Simulation summary

| Compound | System | Method | Remark | Result |
|---|---|---|---|---|
| (101)-oriented alpha-cristobalite SiO2 with a silanol number of 4.9 OH/nm2 (all single silanols) | reaction Y-O-H* + ZnEt2 → Y-O-ZnEt* + C2H6 (next cycle's ligand exchange; following O-H* + YCp3 → O-Y(C5H5)2* + CpH and then O-Y(C5H5)2* + H2O → O-Y(C5H5)(OH)* + CpH and then O-Y(C5H5)(OH)* + H2O → O-Y(OH)2* + CpH; the grafted Y is bonded to three O and one OH of the surface), 1.63 nm² surface cell | transition-state theory on RPBE//r²SCAN+rVV10 | r2SCAN+rVV10 missed its lab check on barriers; a surface group had already gained or lost an atom, unlike in the equation; the reference surface relaxed to a lower form; the starting fragment isn't quite the equation's | log10 of the reaction rate per free site (s⁻¹) from the gas phase at 1 Torr and 100 °C -16.5; log10 of the reaction rate per free site (s⁻¹) from the gas phase at 1 Torr and 200 °C -12.9; log10 of the reaction rate per free site (s⁻¹) from the gas phase at 1 Torr and 300 °C -10.6; log10 of the reaction rate per free site (s⁻¹) from the gas phase at 1 Torr and 400 °C -8.9 |
| unpassivated InAs(110) surface | etch step PF3(g) → F (on 1 In) + PF2 (on 1 As) (PF3 breaking its P-F bond), 1.57 nm² supercell | transition-state theory on r²SCAN+rVV10 | not checked against measurements; the saddle may be that of another motion | log10 of the reaction rate per free site in s⁻¹ from the gas phase at 1 Torr and 25 °C -3.4; log10 of the reaction rate per free site in s⁻¹ from the gas phase at 1 Torr and 250 °C -1.3; log10 of the reaction rate per free site in s⁻¹ from the gas phase at 1 Torr and 600 °C 0.0; log10 of the forward rate constant (s⁻¹) at 25 °C, starting from the adsorbed reactant 0.9; log10 of the forward rate constant (s⁻¹) at 250 °C, starting from the adsorbed reactant 5.7; log10 of the forward rate constant (s⁻¹) at 600 °C, starting from the adsorbed reactant 8.2 |
| Ge(111):H (1 H per top Ge) | etch step (*Ge)GeH2F + HF(g) → *GeH + GeH2F2(g) (HF breaking the last Ge-Ge back bond), 1.25 nm² supercell | transition-state theory on HSE06-D3(BJ)//r²SCAN+rVV10 | r2SCAN+rVV10 missed its lab check on barriers | log10 of the reaction rate per free site in s⁻¹ from the gas phase at 1 Torr and 25 °C -22.4; log10 of the reaction rate per free site in s⁻¹ from the gas phase at 1 Torr and 250 °C -11.6; log10 of the reaction rate per free site in s⁻¹ from the gas phase at 1 Torr and 600 °C -5.8; log10 of the forward rate constant (s⁻¹) at 25 °C, starting from the adsorbed reactant -18.6; log10 of the forward rate constant (s⁻¹) at 250 °C, starting from the adsorbed reactant -5.5; log10 of the forward rate constant (s⁻¹) at 600 °C, starting from the adsorbed reactant 1.5 |
| hydroxylated α-Al2O3(0001) surface bearing 15.3 bridging OH per nm² | reaction O-SiH2(NHtBu)* + H2O → O-SiH2(OH)* + tBuNH2 (co-reactant's ligand exchange; following O-H* + SiH2(NHtBu)2 → O-SiH2(NHtBu)* + tBuNH2; the grafted Si is bonded to one O of the surface), 1.37 nm² surface cell | transition-state theory on RPBE//r²SCAN+rVV10 | r2SCAN+rVV10 missed its lab check on barriers | log10 of the reaction rate per free site (s⁻¹) from the gas phase at 1 Torr and 100 °C -11.8; log10 of the reaction rate per free site (s⁻¹) from the gas phase at 1 Torr and 200 °C -9.0; log10 of the reaction rate per free site (s⁻¹) from the gas phase at 1 Torr and 300 °C -7.1; log10 of the reaction rate per free site (s⁻¹) from the gas phase at 1 Torr and 400 °C -5.8; log_10 k(100 °C) for barrier crossing by the adsorbed reactant (k in s⁻¹) -4.3; log_10 k(200 °C) for barrier crossing by the adsorbed reactant (k in s⁻¹) -0.9 |
| Si3N4(0001) (β phase, bare surface) | etch step CF4(g) → CF2 (on 1 N) + 2 F (each on 1 Si), with the surface's Si-N formed (CF4 breaking its C-F bond), surface unit cell of 1.50 nm² | transition-state theory on r²SCAN+rVV10 | not checked against measurements; the surface is metastable, as it has a lower form | log10 of the reaction rate per free site (s⁻¹) from the gas at 1 Torr and 25 °C 0.5; log10 of the reaction rate per free site (s⁻¹) from the gas at 1 Torr and 250 °C 1.5; log10 of the reaction rate per free site (s⁻¹) from the gas at 1 Torr and 600 °C 2.3; base-10 logarithm of the forward rate constant in s⁻¹ at 25 °C, with the adsorbed state as the initial state 5.1; base-10 logarithm of the forward rate constant in s⁻¹ at 250 °C, with the adsorbed state as the initial state 8.7; base-10 logarithm of the forward rate constant in s⁻¹ at 600 °C, with the adsorbed state as the initial state 10.6 |
| diamond(111), with one H on each top C atom | etch step (*C)3CH + CF3(g) → (*C)3C• + CHF3(g) (CF3• taking H), 0.88 nm² cell | transition-state theory on r²SCAN+rVV10 | this method missed its lab check on barriers; semilocal DFT tends to lower or remove radicals' barriers | log10 of the reaction rate per free site in s⁻¹ from the gas phase at 1 Torr and 25 °C 3.9; log10 of the reaction rate per free site in s⁻¹ from the gas phase at 1 Torr and 250 °C 3.2; log10 of the reaction rate per free site in s⁻¹ from the gas phase at 1 Torr and 600 °C 3.1; log10 of the forward rate constant (s⁻¹) at 25 °C, starting from the adsorbed reactant 11.0; log10 of the forward rate constant (s⁻¹) at 250 °C, starting from the adsorbed reactant 11.4 |
| otherwise unpassivated GaN(10-10) surface | reaction GeH4(g) + NH2* → NH(GeH3)* + H2(g) (exchange with a surface group; the two bonds swap partners) at a surface Ga atom, adjacent N-H group, surface supercell of 1.32 nm² | transition-state theory on r²SCAN+rVV10 | not checked against measurements | log10 of the reaction rate per free site in s⁻¹ from the gas at 1 Torr and 700 °C 2.6; log10 of the reaction rate per free site in s⁻¹ from the gas at 1 Torr and 900 °C 2.5; log10 of the reaction rate per free site in s⁻¹ from the gas at 1 Torr and 1100 °C 2.5; lg(k/s⁻¹), intermediate → TS, at 700 °C 8.5; lg(k/s⁻¹), intermediate → TS, at 900 °C 9.3; lg(k/s⁻¹), intermediate → TS, at 1100 °C 9.9 |
| H-covered Si(001)-2×1, with one P atom just under the site | reaction GeH4(g) + H* → GeH3* + H2(g) (exchange with a surface group; the molecule's Ge atom gives one of its own H atoms to the leaving group, and takes the surface's) at a surface Si atom, 2.36 nm² cell | transition-state theory on r²SCAN+rVV10 | not checked against measurements | log10 of the reaction rate per free site in s⁻¹ from the gas at 1 Torr and 400 °C -9.2; log10 of the reaction rate per free site in s⁻¹ from the gas at 1 Torr and 600 °C -5.9; log10 of the reaction rate per free site in s⁻¹ from the gas at 1 Torr and 800 °C -3.7; log10 of the reaction rate per free site in s⁻¹ from the gas at 1 Torr and 1000 °C -2.2 |